{"compound": "CaYMg6", "space_group": "P4/mmm, #123", "method": "r²SCAN", "theoretical density [g/cm^3]": 2.28, "energy relative to competing phases [meV/atom]": 21, "atomisation energy per atom [eV/atom]": 2.14, "density of states at the Fermi level [per eV per atom]": 0.39}